First-principles data

formula & case & functional & remark & result \\
\hline
elementary step Mo(C$_{6}$H$_{6}$)* + O* -> Mo* + cyclo[CH(O)CHCHCHCHCH]* on the Mo(321) surface & - & harmonic transition-state theory on rev-vdW-DF2 & this method missed its lab check on barriers; the barrier may be far too high, as the path may not begin at the reactant's lowest pose; the path's real top is probably higher; only an estimate, as no saddle converged & lg(k$_{rev}$/s⁻¹) at 300 °C, site-normalised, unit coverages 6.3 \\
splitting of surface-bound CH$_{3}$CH$_{2}$OH into surface-bound CH$_{2}$CH$_{2}$OH and one hydrogen adatom on rhodium (111) precovered with methylcyclopentadienyl at an areal density of 1.9 nm⁻² & 1.57 nm² cell & harmonic transition-state theory on RPBE//rev-vdW-DF2 & - & lg(k$_{rev}$/s⁻¹) at 300 °C, site-normalised, unit coverages 8.0 \\
the reaction Al(iPr-amd)(CH3)2* → Al(iPr-amd)(CH3)* + CH3* on Al-terminated NiAl(100) & iPr-amd: N,N'-diisopropylacetamidinate & harmonic transition-state theory on RPBE//rev-vdW-DF2 & - & lg(k$_{rev}$/s⁻¹) at 300 °C, site-normalised, unit coverages -0.6; log10 of the reactive sticking probability at 300 °C -15.3 \\
elementary step SiH$_{3}$Cl* → SiH$_{3}$* + Cl* on the Si termination of CoSi$_{2}$(111) at 5.4 nm⁻² Co precoverage & 1.12 nm² cell & harmonic transition-state theory on RPBE//rev-vdW-DF2 & the barrier may be too low, as DFT didn't follow the whole path & lg(k$_{rev}$/s⁻¹) at 300 °C, site-normalised, unit coverages 4.3; log10 of the reactive sticking probability at 300 °C 0.0 \\
reaction SiH$_{3}$OC(CH$_{3}$)(CHC(CH$_{3}$)(O))* → acac* + SiH$_{3}$* on Ni/Si-terminated NiSi(010) (axes b < a < c) & acac: acetylacetonate & harmonic transition-state theory on r²SCAN+rVV10//rev-vdW-DF2 & the same calculation in rev-vdW-DF2 missed its lab check on barriers; a pose with a barely broken bond is lower & lg(k$_{rev}$/s⁻¹) at 300 °C, site-normalised, unit coverages 1.4 \\
the reaction SiH3Cl* → SiH3* + Cl* on Si-terminated TaSi2(10-12) precovered with 9.2 Cl per nm² & 1.53 nm² cell & harmonic transition-state theory on r²SCAN+rVV10//rev-vdW-DF2 & the same calculation in rev-vdW-DF2 missed its lab check on clean surfaces' barriers; the surface itself rearranges; the layer rearranges into a higher form than its reference, and a lower one may exist; an adsorbed state may be short-lived; the layer has a lower arrangement that the search missed; the barrier may be too high, as the path starts above the reactants' lowest state; counts from the reactant's rearranged layer; the top may be too high, as its layer is in a higher form than the reactant's; may include a further rebuilding of the surface; the layer is metastable & lg(k$_{rev}$/s⁻¹) at 300 °C, site-normalised, unit coverages 0.8 \\
the reaction Ru(tmm)(CO)3* + O* → Ru(CO)3* + CH2C(CH2)CH2O* on Ru(10-11) & tmm: trimethylenemethane & harmonic transition-state theory on r²SCAN+rVV10//rev-vdW-DF2 & the same calculation in rev-vdW-DF2 missed its lab check on barriers; a ligand is bound by another atom than usual; only an estimate, as no saddle converged & lg(k$_{rev}$/s⁻¹) at 300 °C, site-normalised, unit coverages 1.8 \\
the reaction MoBr2* → MoBr* + Br* on Si-terminated hexagonal MoSi2(10-11) & - & harmonic transition-state theory on optB88-vdW//rev-vdW-DF2 & the same calculation in rev-vdW-DF2 missed its lab check on barriers; the surface itself rearranges & lg(k$_{rev}$/s⁻¹) at 300 °C, site-normalised, unit coverages 7.1 \\
the reaction SiH3CH3* → SiH2CH3* + H* on Si-terminated Mo3Si(110) precovered with 7.4 CH3 per nm² & 1.35 nm² cell & harmonic transition-state theory on rev-vdW-DF2 & this method missed its lab check on clean surfaces' barriers; the layer rearranges into a lower form than its reference; the layer has a lower arrangement that the search missed; the layer rearranges into a higher form than its reference, and a lower one may exist & lg(k$_{rev}$/s⁻¹) at 300 °C, site-normalised, unit coverages 7.4 \\
SiCl$_{4}$* dissociation to SiCl$_{3}$* + Cl* over Cl-precovered (4.8 nm⁻²), Si-terminated tetragonal WSi$_{2}$(112) & 1.24 nm² cell & harmonic transition-state theory on r²SCAN+rVV10//rev-vdW-DF2 & the same calculation in rev-vdW-DF2 missed its lab check on clean surfaces' barriers; the surface itself rearranges; the layer rearranges into a higher form than its reference, and a lower one may exist; the barrier may be too high, as the path starts above the reactants' lowest state & lg(k$_{rev}$/s⁻¹) at 300 °C, site-normalised, unit coverages -5.0 \\